First-principles data

rev-vdW-DF2 gives Zr(C2H4)Br3 on the Al-terminated (110) surface of D0₂₃ ZrAl3 a d_Zr–H of the adsorbed species of 2.25 Å and a C–C bond length in the adsorbate of 1.54 Å.